Calculated properties

crystal; symmetry; functional; result
Ag2CdSiTe3Se; Cm; r²SCAN+rVV10; "electron effective mass for density of states calculations 0.11 m_e; conduction-band effective DOS at 300 K 9.4e+17 per cm³; energy separation to the next conduction band 1.16 eV; effective hole mass 0.58 m_e; density of states effective mass of holes 1.6 m_e; valence band effective density of states N_v at 300 K 5.1e+19 per cm³"
C10H14B2CdCl4N2O4; P-1; r²SCAN+rVV10; "electron effective mass for density of states calculations 12 m_e; conduction-band effective DOS at 300 K 1.1e+21 per cm³; energy separation to the next conduction band 0.00 eV; effective hole mass 19 m_e; density of states effective mass of holes 12 m_e; valence band effective density of states N_v at 300 K 1e+21 per cm³"
Pr3Si6N11; P4bm; DFT-r2SCAN; "electron effective mass for density of states calculations 1.6 m_e; conduction-band effective DOS at 300 K 5.2e+19 per cm³; energy separation to the next conduction band 0.00 eV; effective hole mass 1.5 m_e; density of states effective mass of holes 1.6 m_e; valence band effective density of states N_v at 300 K 5.1e+19 per cm³"
TmSc3(BO3)4; P-1; DFT-r2SCAN; "electron effective mass for density of states calculations 1.9 m_e; conduction-band effective DOS at 300 K 6.7e+19 per cm³; energy separation to the next conduction band 0.08 eV; effective hole mass 2.7 m_e; density of states effective mass of holes 4.6 m_e; valence band effective density of states N_v at 300 K 2.5e+20 per cm³"
K6SrI8; Fm-3m; r²SCAN+rVV10; "electron effective mass for density of states calculations 0.34 m_e; conduction-band effective DOS at 300 K 5e+18 per cm³; energy separation to the next conduction band 0.35 eV; effective hole mass 3.0 m_e; density of states effective mass of holes 5.4 m_e; valence band effective density of states N_v at 300 K 3.2e+20 per cm³"
K2TcBr2F4; C2/m; DFT-r2SCAN; "electron effective mass for density of states calculations 11 m_e; conduction-band effective DOS at 300 K 9.2e+20 per cm³; E(next same-spin CB) − E(lowest CB) 0.00 eV; effective hole mass 15 m_e; density of states effective mass of holes 14 m_e; valence band effective density of states N_v at 300 K 1.4e+21 per cm³"
RbHoSnI6; P312; r²SCAN+rVV10; "electron effective mass for density of states calculations 3.3 m_e; conduction-band effective DOS at 300 K 1.5e+20 per cm³; energy separation to the next conduction band 0.12 eV; effective hole mass 4.4 m_e; density of states effective mass of holes 5.4 m_e; valence band effective density of states N_v at 300 K 3.1e+20 per cm³"
K4PtO4; C2/m; DFT-r2SCAN; "electron effective mass for density of states calculations 15 m_e; conduction-band effective DOS at 300 K 1.5e+21 per cm³; E(next same-spin CB) − E(lowest CB) 0.16 eV; effective hole mass 30 m_e; density of states effective mass of holes 17 m_e; valence band effective density of states N_v at 300 K 1.7e+21 per cm³"
FrYSe2; R-3m; r²SCAN+rVV10; "electron effective mass for density of states calculations 1.2 m_e; conduction-band effective DOS at 300 K 3.1e+19 per cm³; energy separation to the next conduction band 1.82 eV; effective hole mass 0.84 m_e; density of states effective mass of holes 1.8 m_e; valence band effective density of states N_v at 300 K 5.8e+19 per cm³"
LiLuMnO3; Cmcm; r²SCAN+U; "electron effective mass for density of states calculations 0.50 m_e; conduction-band effective DOS at 300 K 8.9e+18 per cm³; E(next same-spin CB) − E(lowest CB) 1.27 eV; effective hole mass 9.5 m_e; density of states effective mass of holes 14 m_e; valence band effective density of states N_v at 300 K 1.3e+21 per cm³"
Ba2Sb4SiS10; P42/mbc; r²SCAN+rVV10; "electron effective mass for density of states calculations 0.47 m_e; conduction-band effective DOS at 300 K 8.2e+18 per cm³; energy separation to the next conduction band 0.17 eV; effective hole mass 1.0 m_e; density of states effective mass of holes 0.92 m_e; valence band effective density of states N_v at 300 K 2.2e+19 per cm³"
V(CO3)2; I-42d; r²SCAN+U; "electron effective mass for density of states calculations 1.2 m_e; conduction-band effective DOS at 300 K 3.3e+19 per cm³; E(next same-spin CB) − E(lowest CB) 0.41 eV; effective hole mass 19 m_e; density of states effective mass of holes 16 m_e; valence band effective density of states N_v at 300 K 1.5e+21 per cm³"
C7H6N2O3; P21/c; r²SCAN+rVV10; "electron effective mass for density of states calculations 6.9 m_e; conduction-band effective DOS at 300 K 4.5e+20 per cm³; energy separation to the next conduction band 0.00 eV; effective hole mass 4.7 m_e; density of states effective mass of holes 4.0 m_e; valence band effective density of states N_v at 300 K 2e+20 per cm³"
YCoF7; P21/c; r²SCAN+U; "electron effective mass for density of states calculations 24 m_e; conduction-band effective DOS at 300 K 2.9e+21 per cm³; E(next same-spin CB) − E(lowest CB) 0.00 eV; effective hole mass 16 m_e; density of states effective mass of holes 11 m_e; valence band effective density of states N_v at 300 K 9.3e+20 per cm³"
Cs2CoTiS4; Fddd; r²SCAN+rVV10; "electron effective mass for density of states calculations 14 m_e; conduction-band effective DOS at 300 K 1.3e+21 per cm³; E(next same-spin CB) − E(lowest CB) 0.00 eV; effective hole mass 40 m_e; density of states effective mass of holes 15 m_e; valence band effective density of states N_v at 300 K 1.5e+21 per cm³"
C3H11Br3InNSi; P21/c; r²SCAN+rVV10; "electron effective mass for density of states calculations 0.75 m_e; conduction-band effective DOS at 300 K 1.6e+19 per cm³; energy separation to the next conduction band 0.29 eV; effective hole mass 12 m_e; density of states effective mass of holes 9.5 m_e; valence band effective density of states N_v at 300 K 7.3e+20 per cm³"
RbLiCuF6; Imma; DFT-r2SCAN; "electron effective mass for density of states calculations 1.5 m_e; conduction-band effective DOS at 300 K 4.4e+19 per cm³; E(next same-spin CB) − E(lowest CB) 0.27 eV; effective hole mass 16 m_e; density of states effective mass of holes 14 m_e; valence band effective density of states N_v at 300 K 1.3e+21 per cm³"
SrZnOTe; P63mc; DFT-r2SCAN; "electron effective mass for density of states calculations 0.23 m_e; conduction-band effective DOS at 300 K 2.7e+18 per cm³; energy separation to the next conduction band 0.46 eV; effective hole mass 0.71 m_e; density of states effective mass of holes 1.5 m_e; valence band effective density of states N_v at 300 K 4.8e+19 per cm³"
Sr3MoN4; Pbca; DFT-r2SCAN; "electron effective mass for density of states calculations 2.0 m_e; conduction-band effective DOS at 300 K 7.2e+19 per cm³; energy separation to the next conduction band 0.00 eV; effective hole mass 7.1 m_e; density of states effective mass of holes 8.6 m_e; valence band effective density of states N_v at 300 K 6.4e+20 per cm³"
Ba2Ag5BiS6; C2/m; DFT-r2SCAN; "electron effective mass for density of states calculations 1.8 m_e; conduction-band effective DOS at 300 K 6.1e+19 per cm³; energy separation to the next conduction band 0.20 eV; effective hole mass 1.7 m_e; density of states effective mass of holes 1.9 m_e; valence band effective density of states N_v at 300 K 6.6e+19 per cm³"
CaPb(BO3)2; R-3; DFT-r2SCAN; "electron effective mass for density of states calculations 1.2 m_e; conduction-band effective DOS at 300 K 3.2e+19 per cm³; energy separation to the next conduction band 4.74 eV; effective hole mass 2.8 m_e; density of states effective mass of holes 8.6 m_e; valence band effective density of states N_v at 300 K 6.3e+20 per cm³"
CsLaMgSe3; Cmcm; r²SCAN+rVV10; "electron effective mass for density of states calculations 0.85 m_e; conduction-band effective DOS at 300 K 2e+19 per cm³; energy separation to the next conduction band 0.21 eV; effective hole mass 2.4 m_e; density of states effective mass of holes 8.7 m_e; valence band effective density of states N_v at 300 K 6.4e+20 per cm³"
NaGaOS; Pmc21; DFT-r2SCAN; "electron effective mass for density of states calculations 0.31 m_e; conduction-band effective DOS at 300 K 4.4e+18 per cm³; energy separation to the next conduction band 1.77 eV; effective hole mass 2.0 m_e; density of states effective mass of holes 3.5 m_e; valence band effective density of states N_v at 300 K 1.7e+20 per cm³"
Ni2Ge3O8; C2/m; r²SCAN+U; "electron effective mass for density of states calculations 0.40 m_e; conduction-band effective DOS at 300 K 6.3e+18 per cm³; E(next same-spin CB) − E(lowest CB) 0.52 eV; effective hole mass 4.1 m_e; density of states effective mass of holes 10 m_e; valence band effective density of states N_v at 300 K 8.3e+20 per cm³"